DFT results

Task: estimate the DFT-r2SCAN result for a (100)-oriented surface of In<sub>5</sub>AsSb<sub>4</sub> (I-4m2) (4.7-Å-thick slab).
Answer: calculated band gap 1.0 eV

Task: estimate the DFT-PBEsol result for the (110) surface of AlCu (P4/mmm) (10.0 Å film).
Answer: density of states within about 0.2 eV of the Fermi level 0.290 states/eV per atom

Q: What does PBE+D3(BJ) give for a (101)-oriented surface of Bi<sub>2</sub>O<sub>2</sub>S (bismuth oxysulphide) (I4/mmm) (10.9-Å-thick slab)?
A: The ionization energy is 4.7 eV.

Task: estimate the DFT (LDA) result for the (100) surface of SnSi2Ge3 (I-4m2) (8.2 Å film, hydrogen-capped).
Answer: electron affinity 3.3 eV

Task: estimate the DFT-PBE result for PtBi<sub>2</sub> (platinum dibismuthide) (I4/mmm) (remark: doubtful: it includes the strain energy of another functional's geometry).
Answer: energy of formation -0.1 eV/atom

Task: estimate the DFT-PBEsol result for a (100)-oriented surface of α-tungstic oxide (P4/ncc) (7.9-Å-thick slab).
Answer: surface energy 1.0 J/m2

Task: estimate the DFT (LDA) result for a neutral V<sub>Se</sub> center (site 1 of 3) in As<sub>2</sub>Se<sub>3</sub> (arsenic(III) selenide) (C2/m) (simulation box of 30 atoms) (remark: doubtful).
Answer: calculated widest gap near the Fermi level 0.517 eV and calculated gap between filled and empty levels 0.517 eV
In experiments on undoped As2Se3 (amorphous), the optical gap is 1.8 eV (300 K, optical absorption).

Task: estimate the RPBE result for a (11-20)-oriented surface of InAlAsBi (R3m) (11.2-Å-thick slab) (remark: doubtful: it includes the strain energy of another functional's geometry).
Answer: surface energy 0.3 J/m2